Relaxed structures from a DFT study of interstitial As at the perfect screw dislocation in Si (Fd-3m)

They can include metastable forms and reference structures, such as a clean host or a free molecule. Learned potentials proposed many of the starting structures, and made any amorphous part.

The defect in the dipole's cell (AsSi576, charge -1), relaxed in r2SCAN:
577
Lattice="20.3435 -18.8596 1.9249 19.8426 18.8596 -1.9245 0 0 15.3992" pbc="T T T"
Si 28.883 9.806 -0.948
Si 13.283 8.964 -0.694
Si 26.646 9.073 -0.708
Si 13.279 6.609 -0.624
Si 15.503 9.77 -0.557
Si 24.411 13.01 -0.568
Si 17.761 5.87 -0.454
Si 24.423 5.926 -0.497
Si 19.971 9.036 -0.486
Si 22.192 9.844 -0.521
Si 15.502 12.128 -0.538
Si 22.188 12.202 -0.483
Si 17.721 12.931 -0.454
Si 19.977 6.68 -0.434
Si 22.202 2.765 -0.257
Si 17.786 3.517 -0.306
Si 24.399 3.572 -0.332
Si 17.703 15.287 -0.336
Si 19.915 16.102 -0.306
Si 19.857 18.454 -0.071
Si 26.673 -0.348 0.043
Si 15.734 0.359 -0.023
Si 39.06 0.383 -0.014
Si 13.57 -0.457 0.051
Si 5.601 0.442 0.073
Si 28.791 0.569 0.319
Si 5.493 2.787 0.347
Si 34.486 3.483 0.349
Si 24.644 -3.499 0.404
Si 13.502 -2.816 0.36
Si 26.863 -2.681 0.544
Si 11.317 -3.707 0.643
Si 32.258 2.678 0.574
Si 7.723 3.511 0.602
Si 11.302 -6.027 0.719
Si 7.712 5.886 0.699
Si 29.142 -6.662 0.833
Si 29.965 6.769 0.936
Si 9.05 -6.693 1.045
Si 9.926 6.655 1.048
Si 9.925 9.02 0.966
Si 29.991 9.101 0.976
Si 31.356 -5.884 1.169
Si 31.342 -3.505 1.246
Si 27.721 6.04 1.241
Si 12.16 9.765 1.183
Si 14.409 5.84 1.347
Si 25.537 9.855 1.263
Si 25.54 12.217 1.311
Si 6.765 -2.663 1.375
Si 12.205 2.675 1.352
Si 16.632 6.638 1.444
Si 23.314 6.71 1.437
Si 16.627 8.992 1.382
Si 23.311 9.067 1.392
Si 18.846 9.802 1.436
Si 14.378 12.917 1.367
Si 4.546 -3.486 1.496
Si 33.573 -2.776 1.482
Si 14.425 3.483 1.499
Si 27.571 3.73 1.453
Si 21.096 5.902 1.503
Si 18.84 12.157 1.466
Si 21.058 12.965 1.463
Si 10.288 -0.552 1.602
Si 25.444 2.798 1.642
Si 21.034 15.319 1.59
Si 33.458 -0.42 1.721
Si 18.9 2.733 1.66
Si 21.105 3.546 1.655
Si 23.325 -0.386 1.942
Si 2.203 0.416 1.89
Si 12.406 0.351 1.885
Si 18.985 0.382 1.917
Si 25.486 0.433 1.88
Si 35.693 0.363 1.873
Si 16.78 -0.434 1.962
Si 6.682 -0.338 2.019
Si 19.163 -16.124 2.157
Si 21.373 -15.306 2.186
Si 21.274 -3.543 2.215
Si 16.83 -2.786 2.189
Si 35.642 2.708 2.215
Si 21.348 -12.951 2.322
Si 19.085 -6.703 2.338
Si 21.303 -5.897 2.35
Si 14.618 -3.59 2.292
Si 23.482 -2.727 2.265
Si 4.371 3.577 2.272
Si 16.878 -12.222 2.362
Si 23.566 -12.146 2.401
Si 16.871 -9.863 2.418
Si 23.566 -9.789 2.437
Si 19.093 -9.059 2.377
Si 14.629 -5.944 2.42
Si 14.652 -13.02 2.462
Si 25.79 -6.624 2.513
Si 10.154 -2.776 2.511
Si 12.404 -9.085 2.63
Si 25.785 -8.98 2.575
Si 12.414 -6.738 2.634
Si 28.037 -3.487 2.582
Si 8.818 2.868 2.649
Si 31.132 3.493 2.595
Si 28.026 -5.856 2.699
Si 31.136 5.861 2.724
Si 28.786 0.558 2.833
Si 8.714 0.562 2.927
Si 28.868 9.874 2.946
Si 7.931 -5.867 3.041
Si 11.058 5.849 3.041
Si 32.504 -6.743 3.089
Si 7.945 -3.498 3.152
Si 30.25 -2.764 3.205
Si 28.878 2.865 3.164
Si 11.063 3.482 3.182
Si 13.283 6.631 3.229
Si 26.636 6.749 3.219
Si 13.277 8.992 3.156
Si 26.642 9.101 3.185
Si 15.506 9.769 3.285
Si 22.188 9.839 3.331
Si 15.504 12.121 3.296
Si 24.406 13 3.274
Si 34.709 -3.583 3.394
Si 17.754 5.866 3.398
Si 24.419 5.942 3.372
Si 19.973 6.676 3.417
Si 19.967 9.032 3.364
Si 22.184 12.196 3.367
Si 17.719 12.936 3.393
Si 36.926 -2.785 3.522
Si 3.4 -2.719 3.476
Si 15.56 2.697 3.486
Si 17.774 3.51 3.548
Si 17.702 15.292 3.509
Si 19.913 16.104 3.544
Si 22.2 2.768 3.619
Si 24.389 3.589 3.556
Si 36.885 -0.43 3.739
Si 26.76 -0.338 3.748
Si 3.25 -0.379 3.804
Si 15.606 0.354 3.837
Si 32.494 0.359 3.796
Si 39.093 0.383 3.805
Si 19.85 18.455 3.798
Si 13.381 -0.46 3.934
Si 20.095 -0.406 3.873
Si 5.413 0.437 3.888
Si 22.282 0.415 3.856
Si 22.508 -16.093 4.08
Si 18.025 -15.346 4.107
Si 17.948 -3.572 4.13
Si 20.158 -2.757 4.112
Si 30.381 -0.547 4.132
Si 24.635 -3.487 4.25
Si 13.49 -2.803 4.211
Si 5.483 2.796 4.196
Si 34.519 3.484 4.214
Si 18.007 -12.99 4.263
Si 24.691 -12.93 4.327
Si 20.227 -12.181 4.257
Si 20.22 -9.823 4.303
Si 22.442 -9.017 4.347
Si 15.752 -6.729 4.332
Si 22.437 -6.659 4.299
Si 17.97 -5.927 4.257
Si 13.527 -12.241 4.435
Si 15.753 -9.086 4.361
Si 24.659 -5.849 4.395
Si 26.855 -2.667 4.368
Si 32.294 2.676 4.377
Si 26.912 -12.148 4.501
Si 13.532 -9.888 4.503
Si 26.911 -9.793 4.515
Si 11.258 -3.523 4.461
Si 7.663 3.686 4.487
Si 11.262 -5.896 4.561
Si 7.67 6.004 4.564
Si 29.146 -6.682 4.687
Si 30.009 6.664 4.716
Si 29.14 -9.04 4.762
Si 9.928 9.024 4.818
Si 30.011 9.026 4.784
Si 9.038 -6.635 4.927
Si 9.922 6.666 4.893
Si 31.4 -6.022 5.004
Si 31.413 -3.702 5.066
Si 27.796 5.889 5.076
Si 12.16 9.766 5.058
Si 25.519 9.886 5.127
Si 6.773 -2.696 5.198
Si 12.211 2.648 5.231
Si 27.819 3.513 5.22
Si 14.405 5.832 5.196
Si 16.623 8.999 5.235
Si 23.303 9.072 5.25
Si 25.523 12.237 5.173
Si 14.394 12.877 5.215
Si 4.551 -3.502 5.336
Si 33.607 -2.824 5.33
Si 16.628 6.64 5.296
Si 23.307 6.715 5.299
Si 18.845 9.805 5.285
Si 18.84 12.162 5.314
Si 21.06 12.972 5.313
Si 8.693 0.532 5.448
Si 25.58 2.792 5.444
Si 14.428 3.469 5.354
Si 21.09 5.907 5.358
Si 21.039 15.328 5.439
Si 18.895 2.735 5.514
Si 21.1 3.553 5.518
Si 33.68 -0.466 5.61
Si 6.574 -0.371 5.725
Si 18.966 0.382 5.747
Si 25.68 0.444 5.692
Si 35.845 0.354 5.721
Si 16.777 -0.437 5.767
Si 23.458 -0.372 5.782
Si 2.21 0.414 5.786
Si 12.301 0.323 5.88
Si 19.185 -16.125 5.981
Si 21.392 -15.313 6.021
Si 16.823 -2.787 6.031
Si 35.727 2.7 6.038
Si 14.613 -3.596 6.138
Si 21.289 -3.53 6.069
Si 23.505 -2.715 6.123
Si 4.37 3.575 6.125
Si 21.359 -12.957 6.167
Si 16.883 -12.215 6.213
Si 23.576 -12.153 6.249
Si 19.098 -9.052 6.229
Si 19.092 -6.695 6.191
Si 21.312 -5.887 6.202
Si 14.661 -13.019 6.314
Si 16.877 -9.857 6.27
Si 23.567 -9.797 6.285
Si 14.629 -5.951 6.262
Si 12.402 -9.088 6.449
Si 25.793 -9.013 6.418
Si 12.405 -6.732 6.436
Si 25.787 -6.651 6.357
Si 28.01 -3.498 6.406
Si 8.822 2.755 6.357
Si 31.124 3.477 6.362
Si 28.011 -5.865 6.543
Si 10.162 -2.881 6.508
Si 30.369 -0.574 6.649
Si 31.137 5.844 6.565
Si 10.267 -0.576 6.782
Si 28.887 9.814 6.767
Si 7.909 -5.845 6.916
Si 30.265 -2.885 6.91
Si 11.04 5.846 6.886
Si 32.507 -6.744 6.984
Si 7.912 -3.485 7.042
Si 11.027 3.478 7.007
Si 26.661 6.718 7.011
Si 13.28 8.965 7.008
Si 26.654 9.069 6.995
Si 13.276 6.61 7.077
Si 15.502 9.768 7.145
Si 24.404 13.017 7.139
Si 34.738 -3.643 7.229
Si 28.948 2.789 7.172
Si 17.757 5.875 7.249
Si 24.442 5.925 7.207
Si 19.966 9.041 7.217
Si 22.186 9.849 7.184
Si 15.502 12.124 7.165
Si 22.182 12.207 7.222
Si 17.72 12.929 7.247
Si 3.414 -2.719 7.32
Si 15.571 2.704 7.344
Si 19.974 6.684 7.27
Si 36.934 -2.797 7.379
Si 22.257 2.768 7.445
Si 17.777 3.521 7.401
Si 24.481 3.57 7.376
Si 17.703 15.284 7.367
Si 19.913 16.102 7.396
Si 32.438 0.302 7.478
Si 36.905 -0.445 7.627
Si 19.858 18.454 7.633
Si 3.377 -0.375 7.667
Si 20.085 -0.402 7.701
Si 26.673 -0.357 7.729
Si 15.732 0.362 7.679
Si 22.293 0.414 7.662
Si 39.088 0.38 7.672
Si 13.569 -0.455 7.753
Si 5.6 0.442 7.773
Si 22.507 -16.091 7.934
Si 18.081 -15.338 7.936
Si 17.944 -3.565 7.977
Si 20.156 -2.753 7.958
Si 28.797 0.546 7.996
Si 32.409 2.641 8.026
Si 5.489 2.786 8.049
Si 34.6 3.473 8.003
Si 18.024 -12.985 8.105
Si 20.239 -12.177 8.1
Si 20.227 -9.822 8.15
Si 22.44 -6.661 8.149
Si 17.965 -5.922 8.106
Si 24.649 -3.5 8.101
Si 13.502 -2.814 8.062
Si 24.692 -12.93 8.187
Si 15.751 -9.084 8.212
Si 22.446 -9.017 8.194
Si 15.746 -6.727 8.183
Si 24.662 -5.859 8.242
Si 26.87 -2.688 8.241
Si 13.526 -12.235 8.28
Si 13.522 -9.87 8.349
Si 11.317 -3.703 8.346
Si 7.719 3.51 8.303
Si 26.905 -12.129 8.4
Si 26.907 -9.779 8.393
Si 11.303 -6.022 8.423
Si 7.71 5.885 8.4
Si 29.142 -6.675 8.534
Si 29.142 -9.037 8.614
Si 30.024 6.652 8.573
Si 30.023 9.016 8.637
Si 9.924 6.654 8.749
Si 9.923 9.018 8.669
Si 9.051 -6.686 8.756
Si 31.365 -5.926 8.861
Si 31.365 -3.565 8.936
Si 27.774 5.979 8.921
Si 12.158 9.763 8.89
Si 14.405 5.844 9.05
Si 25.541 9.851 8.961
Si 25.54 12.215 9.01
Si 33.62 -2.899 9.141
Si 6.76 -2.657 9.082
Si 12.2 2.677 9.053
Si 27.84 3.667 9.126
Si 16.627 6.644 9.147
Si 23.32 6.707 9.134
Si 16.621 8.999 9.09
Si 23.313 9.065 9.09
Si 18.841 9.806 9.139
Si 14.38 12.905 9.079
Si 4.541 -3.481 9.201
Si 14.418 3.485 9.201
Si 21.101 5.902 9.2
Si 18.834 12.161 9.171
Si 21.052 12.969 9.168
Si 10.285 -0.55 9.304
Si 33.566 -0.585 9.344
Si 25.613 2.809 9.316
Si 21.123 3.545 9.343
Si 21.027 15.323 9.297
Si 18.912 2.734 9.353
Si 35.743 0.337 9.548
Si 23.353 -0.374 9.641
Si 2.203 0.416 9.593
Si 12.403 0.352 9.586
Si 18.987 0.383 9.618
Si 25.52 0.447 9.578
Si 16.781 -0.434 9.662
Si 6.677 -0.334 9.725
Si 19.2 -16.126 9.829
Si 21.398 -15.305 9.873
Si 21.285 -3.537 9.914
Si 16.831 -2.787 9.889
Si 35.74 2.693 9.871
Si 21.353 -12.95 10.02
Si 19.091 -6.699 10.037
Si 21.309 -5.891 10.049
Si 14.619 -3.593 9.992
Si 23.496 -2.719 9.964
Si 31.241 3.418 9.976
Si 4.365 3.576 9.976
Si 14.677 -13.03 10.143
Si 16.893 -12.219 10.056
Si 23.569 -12.146 10.1
Si 16.88 -9.862 10.116
Si 23.567 -9.789 10.136
Si 19.1 -9.055 10.075
Si 14.63 -5.948 10.12
Si 25.79 -6.629 10.213
Si 10.152 -2.774 10.213
Si 12.412 -9.096 10.325
Si 25.785 -8.983 10.275
Si 12.415 -6.747 10.332
Si 28.042 -3.497 10.278
Si 28.025 -5.863 10.397
Si 8.813 2.869 10.352
Si 31.187 5.778 10.387
Si 28.833 0.552 10.492
Si 8.711 0.564 10.629
Si 28.887 9.825 10.611
Si 7.93 -5.866 10.744
Si 11.057 5.85 10.743
Si 32.504 -6.746 10.802
Si 7.944 -3.497 10.856
Si 30.266 -2.805 10.869
Si 11.059 3.484 10.885
Si 13.281 6.635 10.933
Si 26.657 6.716 10.89
Si 13.274 8.997 10.865
Si 26.656 9.072 10.865
Si 29.081 2.813 10.996
Si 15.501 9.778 10.997
Si 22.188 9.837 11.027
Si 15.495 12.133 11.019
Si 24.406 12.999 10.972
Si 34.709 -3.601 11.117
Si 17.753 5.866 11.095
Si 24.434 5.931 11.059
Si 19.973 6.675 11.112
Si 19.967 9.031 11.062
Si 22.184 12.194 11.065
Si 17.714 12.939 11.101
Si 36.923 -2.794 11.229
Si 3.393 -2.716 11.181
Si 15.561 2.695 11.18
Si 17.776 3.509 11.238
Si 24.441 3.577 11.208
Si 17.691 15.295 11.223
Si 32.615 0.167 11.327
Si 22.236 2.767 11.291
Si 19.903 16.107 11.252
Si 36.884 -0.44 11.449
Si 26.799 -0.325 11.441
Si 3.243 -0.376 11.511
Si 15.604 0.353 11.535
Si 39.089 0.38 11.511
Si 32.614 2.478 11.537
Si 19.835 18.457 11.511
Si 13.379 -0.463 11.633
Si 20.105 -0.404 11.57
Si 5.408 0.439 11.594
Si 22.295 0.416 11.551
Si 30.43 -0.596 11.741
Si 22.501 -16.094 11.785
Si 18.09 -15.348 11.782
Si 17.953 -3.572 11.829
Si 20.164 -2.756 11.81
Si 24.647 -3.481 11.948
Si 13.488 -2.807 11.909
Si 5.476 2.797 11.902
Si 34.66 3.49 11.859
Si 18.013 -12.992 11.961
Si 24.689 -12.93 12.029
Si 20.231 -12.179 11.957
Si 20.223 -9.822 12.003
Si 22.445 -9.015 12.047
Si 15.755 -6.732 12.031
Si 22.441 -6.655 11.999
Si 17.972 -5.927 11.956
Si 13.544 -12.254 12.116
Si 15.758 -9.089 12.058
Si 24.663 -5.845 12.094
Si 26.868 -2.657 12.064
Si 26.91 -12.148 12.203
Si 13.541 -9.9 12.198
Si 26.91 -9.792 12.217
Si 11.257 -3.531 12.158
Si 7.659 3.687 12.191
Si 11.263 -5.906 12.256
Si 7.67 6.006 12.266
Si 29.144 -6.679 12.391
Si 30.005 6.61 12.382
Si 29.138 -9.038 12.464
Si 9.927 9.029 12.52
Si 30.011 8.983 12.461
Si 9.047 -6.671 12.608
Si 9.921 6.67 12.594
Si 31.396 -6.009 12.714
Si 31.391 -3.688 12.785
Si 27.777 5.868 12.772
Si 12.157 9.78 12.765
Si 25.527 9.872 12.808
Si 6.772 -2.695 12.897
As 30.768 2.308 12.899
Si 12.214 2.647 12.929
Si 27.731 3.502 12.912
Si 14.407 5.83 12.896
Si 16.625 8.996 12.936
Si 23.308 9.065 12.94
Si 25.528 12.225 12.862
Si 14.379 12.916 12.935
Si 4.551 -3.503 13.035
Si 33.586 -2.809 13.044
Si 21.091 5.903 13.049
Si 16.629 6.637 12.995
Si 23.308 6.708 12.983
Si 18.847 9.803 12.985
Si 18.842 12.16 13.015
Si 21.062 12.97 13.012
Si 8.693 0.532 13.149
Si 14.432 3.467 13.051
Si 21.04 15.327 13.138
Si 18.898 2.732 13.198
Si 25.521 2.793 13.158
Si 21.105 3.548 13.189
Si 33.651 -0.445 13.32
Si 6.574 -0.371 13.426
Si 35.824 0.348 13.427
Si 18.967 0.38 13.44
Si 25.692 0.448 13.389
Si 16.778 -0.439 13.463
Si 23.468 -0.373 13.48
Si 2.198 0.415 13.494
Si 12.301 0.321 13.579
Si 19.172 -16.129 13.7
Si 21.381 -15.316 13.733
Si 16.822 -2.79 13.728
Si 14.612 -3.601 13.835
Si 21.291 -3.531 13.768
Si 23.507 -2.716 13.82
Si 35.675 2.688 13.78
Si 4.361 3.576 13.832
Si 21.355 -12.96 13.871
Si 16.88 -12.218 13.916
Si 19.098 -9.053 13.929
Si 19.093 -6.696 13.891
Si 21.312 -5.887 13.901
Si 14.654 -13.019 14.01
Si 23.573 -12.154 13.951
Si 16.877 -9.859 13.97
Si 23.566 -9.797 13.986
Si 14.626 -5.956 13.959
Si 12.397 -9.105 14.14
Si 25.791 -9.012 14.119
Si 12.402 -6.744 14.132
Si 25.787 -6.649 14.057
Si 28.005 -3.488 14.107
Si 8.825 2.755 14.056
Si 28.008 -5.855 14.242
Si 10.163 -2.885 14.204
Si 30.344 -0.5 14.27
Si 31.083 6.038 14.351
Si 10.267 -0.579 14.48
Si 7.914 -5.862 14.598
Si 30.237 -2.819 14.615
Si 30.775 3.77 14.638
Si 11.042 5.846 14.585
Si 32.499 -6.725 14.696
Si 7.915 -3.498 14.732
Si 11.031 3.478 14.705
Si 26.641 6.725 14.696
Si 34.702 -3.588 14.968
Si 3.415 -2.72 15.019
Si 15.578 2.701 15.039
Si 28.662 2.859 15.017
Si 36.915 -2.785 15.09
Si 32.359 0.388 15.166
Si 36.869 -0.434 15.349
Si 3.377 -0.376 15.366
Si 20.079 -0.406 15.397
Si 22.284 0.411 15.354
Si 22.494 -16.091 15.647
Si 18.042 -15.346 15.663
Si 17.942 -3.567 15.675
Si 20.153 -2.756 15.655
Si 18.011 -12.991 15.812
Si 20.229 -12.182 15.803
Si 22.437 -6.662 15.849
Si 17.964 -5.922 15.805
Si 24.691 -12.928 15.888
Si 20.222 -9.826 15.851
Si 15.749 -9.08 15.911
Si 22.443 -9.019 15.895
Si 15.745 -6.724 15.882
Si 24.66 -5.858 15.942
Si 13.52 -12.222 15.994
Si 13.52 -9.86 16.048
Si 26.905 -12.126 16.101
Si 26.908 -9.775 16.094
Si 29.143 -9.027 16.314
